| crystal | system | method | remark | result |
|---|---|---|---|---|
| m-ZrO2(-111), hydroxylated with 4.5 μ2-OH per nm², bearing the product of O-H* + MoOF4 → O-MoOF3* + HF | reaction MoOF3* + H2 → MoHOF2* + HF, 1.33 nm² cell | r2SCAN+rVV10 | the saddle may be that of another motion | H–F separation at the saddle point for the bond that forms 0.96 Å; Mo–H separation at the saddle point for the bond that forms 1.77 Å; H-H distance at the transition state, for a bond that the reaction breaks 1.32 Å; Zr–F separation at the saddle point for the bond that breaks 3.66 Å; Mo–F separation at the saddle point for the bond that breaks 3.81 Å; TS imaginary frequency (lower bound) 34 cm-1 |
| copper native-oxide model Cu2O(100) (5.6 bridging OH nm⁻²) with the O-MoF5* formed by O-H* + MoF6 → O-MoF5* + HF | reaction MoF5* + H2 → MoHF4* + HF, 1.43 nm² cell | r2SCAN+rVV10 | the precursor's own reaction is doubtful; the saddle covers only part of the step | H–F separation at the saddle point for the bond that forms 2.01 Å; Mo–H separation at the saddle point for the bond that forms 2.56 Å; H-H distance at the transition state, for a bond that the reaction breaks 0.76 Å; Mo–F separation at the saddle point for the bond that breaks 3.59 Å; TS imaginary frequency (lower bound) 139 cm-1; zero-point energy correction to the transition-state energy relative to the separated reactants 0.10 eV |